Task: estimate the r²SCAN result for amorphous silicon magnesium oxynitride (Mg/(Si+Mg) = 0.05, N/(N+O) = 0.13) (remark: a learned potential made the glass).
Answer: low-frequency dielectric constant 4.82

Task: estimate the r²SCAN result for a-La0.5Hf0.35Pb0.15O1.6 (remark: a learned potential made the glass).
Answer: low-frequency dielectric constant 23.2

Q: What does r²SCAN give for a-Ta0.73W0.27O2.63 (remark: a learned potential made the glass)?
A: The low-frequency dielectric constant is 17.3.

Task: estimate the r²SCAN result for a-Ga0.26Zn0.26Al0.24Sn0.24O1.49 (remark: a learned potential made the glass).
Answer: low-frequency dielectric constant 11.7

Task: estimate the r²SCAN result for amorphous Zr60Ti40 oxide (remark: a learned potential made the glass).
Answer: low-frequency dielectric constant 24.8

Q: What does r²SCAN give for amorphous silicon boron oxynitride (B/(Si+B) = 0.05, N/(N+O) = 0.6) (remark: a learned potential made the glass)?
A: The low-frequency dielectric constant is 6.67.

Task: estimate the r²SCAN result for a-B0.43Al0.32Si0.25O1.63 (remark: a learned potential made the glass).
Answer: low-frequency dielectric constant 4.57

Q: What does r²SCAN give for amorphous Si50La40Ge10 oxide (remark: a learned potential made the glass)?
A: The low-frequency dielectric constant is 11.6.

Q: What does r²SCAN give for a-Zn0.71Si0.29O1.29 (remark: a learned potential made the glass)?
A: The low-frequency dielectric constant is 9.42.

Task: estimate the r²SCAN result for a-Ge0.31S0.31Si0.19Te0.19 (remark: a learned potential made the glass).
Answer: low-frequency dielectric constant 12.5

Task: estimate the r²SCAN result for amorphous Si72La28 oxynitride with 35% N (remark: a learned potential made the glass).
Answer: low-frequency dielectric constant 12.5

Q: What does r²SCAN give for amorphous La91Hf9 oxide (remark: a learned potential made the glass)?
A: The low-frequency dielectric constant is 26.5.